Calculated properties

crystal  system  theory  remark  W 4f7/2 core-level binding energy relative to EF (calibrated against one experimental peak) [eV]  XPS chemical shift of W 4f7/2 from the substrate component [eV]  W 4f7/2 BE shift from the substrate line (initial-state part only) [eV]  final-state component of the W 4f7/2 CLS (referenced to the substrate line) [eV]
clean W(110) surface  surface W atom (bonded to 10 W, and to C of the adsorbate; 0.1 Å above the adsorbate-free surface's top heavy atom; one of 3 alike) beside reacted CoCp(CO)2 (split into C6H5CoO (on W) and CO (on W)), adsorbed at an areal density of 0.88/nm²  r2SCAN ΔSCF on r2SCAN+rVV10 geometries  its lab check passed, but had no case like this; other products may be lower  31.00  -0.39  -0.37  -0.02